Simulation summary

Compound & System & Functional & Remark & Built-in voltage V$_{bi}$ (top minus bottom electron barrier, D = 0) [V] \\
\hline
short-circuited Ru(0001)/HfO$_{2}$(111)/Ru(0001) capacitor with a polar Pca2_1 film & 6 cation planes thick, hcp Ru strained to fit the film, abrupt single-domain model, polarization counted from cubic fluorite, with 1/2 O removed for each outermost cation at its top interface & r2SCAN+rVV10 & not checked against measurements; such voltages were far off in lab checks, mostly with the wrong sign & -0.26 \\
short-circuited Ru(0001)/ZrO$_{2}$(111)/Ru(0001) capacitor with a polar Pca2_1 film & 6 cation planes thick, hcp Ru strained to fit the film, abrupt single-domain model, polarization counted from cubic fluorite, with 1 O removed for each outermost cation at its top interface & TASK on r2SCAN+rVV10 geometries & not checked against measurements; such voltages were far off in lab checks, mostly with the wrong sign & -0.44 \\
wurtzite Al$_{0.67}$Sc$_{0.33}$N(0001) film sandwiched between Ti-terminated TiN(111) electrodes under short-circuit conditions & 8 cation planes thick, ordered alloy with zigzag chains of the rarer cation, rock-salt TiN strained to fit the film, abrupt single-domain model, with 1/3 N removed and 1/3 O added for each outermost cation at its top interface & LDA on r2SCAN+rVV10 geometries & not checked against measurements; the electrode is strained by up to 5.6%; a band edge may be pinned at the Fermi level; such voltages were far off in lab checks, mostly with the wrong sign & -0.52 \\
short-circuited Mo(110)/HfO$_{2}$(001)/Mo(110) capacitor with a polar Pca2_1 film & 8 cation planes thick, bcc Mo strained to fit the film, abrupt single-domain model, polarization counted from cubic fluorite, with 1/2 O added and 1/2 H added for each outermost cation at its top interface & TASK on r2SCAN+rVV10 geometries & not checked against measurements; such voltages were far off in lab checks, mostly with the wrong sign & -0.26 \\